We ran RPBE//r2SCAN+rVV10 on the etch step (*O)3SiH + HF(g) + HF(g) → (*O)2SiHF + *OH + HF(g) (HF breaking the Si-O back bond, with a second HF as the proton's relay) on α-cristobalite SiO2(101) with 4.9 Si-H per nm² (cell area 1.63 nm²) (remark: not checked against measurements) and found that its E(slab with both reactants co-adsorbed) − E(slab) − ΣE(isolated molecules) is -0.26 eV, its energy of the separated products relative to the separated reactants is 0.51 eV, its reaction energy from separated reactants to separated products at the most favorable site found is -0.11 eV and its E(adsorbed products) − E(separated reactants) is 0.36 eV.
We ran LC-ωPBE-D3(BJ)/SMD//B3LYP-D4 on the aqueous-phase reaction between Si(CH3)(OSiH3)3 and H2O2 forming Si(CH3)(OOH)(OSiH3)2 and SiH3(OH) (pure water as a continuum only, non-dissociated solutes at 1 mol/L) (remark: checked against only a few measurements) and found that its ΔG at 25 °C is 33.8 kJ/mol.
When a freestanding (011)-oriented Hf0.5Zr0.5O2 thin film 8 cation layers thick, cut from the ferroelectric orthorhombic Pca2_1 phase (polar axis along c, alternating Hf and Zr planes, 3 HF adsorbed per 37 Å² surface cell on each side) is calculated with PBEsol on r2SCAN+rVV10 geometries (remark: not checked against measurements), the E(parent bulk) − E(monoclinic P21/c bulk) is 55.2 meV per cation.
When the reaction Si-O + NH3 → Si-NH2 + H-O of one molecule with one Si-O bond in BPSG (Si28B6P4O75 model, Si:B:P = 14:3:2) (single typical site: bond length 1.64 Å, Si under attack with 4 O neighbors, departing O with 2 Si neighbors and a bond angle of 128°) is calculated with r2SCAN+rVV10 (remark: this method missed its lab check on reaction energies; the glass is a bond-switching model), the free energy change of the reaction at 25 °C with every gaseous species at 1 bar is 1.23 eV, the free energy change of the reaction at 400 °C with every gaseous species at 1 bar is 1.81 eV and the free energy change of the reaction at 900 °C with every gaseous species at 1 bar is 2.52 eV.
We ran DFT (r2SCAN) on an O atom (bonded to 2 Ga and 1 Zn; 3.30 Å from the defect) at interstitial H (charge -1; as a hydroxyl; nearest metals In at 2.6 Å, Zn at 2.6 Å, Ga at 3.0 Å, Ga at 3.0 Å and Ga at 3.1 Å) in low-density non-crystalline InGaZnO4 (mass density 5.24 g/cm³) (remark: such values missed their lab check; a learned potential made the glass; metals trap two of the electrons, and in HSE06 such forms are almost never as stable as charge +1; the sign means little, as η is near 1) and found that its ¹⁷O C_Q is 3.97 MHz and its electric-field-gradient (EFG) asymmetry η is 0.95.
We ran r2SCAN+rVV10//rev-vdW-DF2 on breakdown of CCCCC already adsorbed on Co/Si-terminated CoSi(100) into CCCC* and adsorbed C (remark: the same calculation in rev-vdW-DF2 missed its lab check; the saddle has no imaginary mode on a rigid slab; the barrier may be too low, as DFT didn't follow the whole path; the slab's lower magnetic state isn't used) and found that its activation energy (E_a) relative to the adsorbed reactant state is 1.38 eV.
We ran ωB97M(2)//PBE0-D3(BJ) on the gas-phase reaction Si(CH2Ph)F3 → SiF3 + CH2Ph and found that its BDE_298 is 369.8 kJ/mol.
When the gas-phase dissociative ionization e⁻ + As(vinyl)2 → As(vinyl)⁺ + C2H3 + 2 e⁻ is calculated with ωB97M-V//ωB97X-D3(BJ) (remark: not checked against measurements), the thermochemical threshold at 0 K is 11.27 eV.
When gaseous SiMe2(OtBu) (name: (tert-butoxo)dimethylsilicon) is calculated with binary-encounter-Bethe (BEB) theory on Hartree-Fock orbitals with an ωB97M-V threshold (remark: not checked against measurements), the peak electron-impact TICS is 20.8 Å² and the electron ionization (EI) cross-section peak energy is 75 eV.
We ran DFT (r2SCAN) on an In atom (bonded to 5 O; 3.16 Å from the defect) at interstitial H (charge +1; as a hydroxyl; nearest metals Zn at 2.4 Å, In at 2.5 Å, Zn at 2.6 Å, In at 2.7 Å and Zn at 2.7 Å) in amorphous indium-zinc oxide (1:1 In:Zn) (remark: not checked against measurements; a learned potential made the glass; includes a lasting rearrangement of the glass; without the cell's charged background, about 0.2 eV higher per unit of positive charge; with the core hole its sign may differ) and found that its In 1s binding energy shift in the initial-state approximation, relative to the In mean in the pristine film is -0.27 eV and its initial-state In 1s core-level binding energy shift relative to the same atom in the defect-free structure is 0.08 eV.
When HCOOH adsorbed on pristine W(110) (surface cell area 1.13 nm²) is calculated with RPBE//r2SCAN+rVV10 (remark: not checked against measurements), the molecular ΔE_ads (negative for binding) is -0.75 eV.
We ran r2SCAN + a Boltzmann size-effect model on ε-Cu3Sn [Pmmn] ((100) top surface, current along [001], single crystal with fully diffuse surfaces, with the a axis shorter than b) (remark: not checked against measurements; its bulk resistivity comes from a calculation that missed its lab check) and found that its electrical resistivity as a 5 nm thin film at 295 K is 13.1 uOhm cm, its electrical resistivity as a 10 nm thin film at 295 K is 10.4 uOhm cm and its electrical resistivity as a 20 nm thin film at 295 K is 8.84 uOhm cm.